## silver indium disulfide [No. 160], neutral native Ag interstitial, 28-atom cell
DFT-r2SCAN results
largest shift of a host atom: 1.846 Å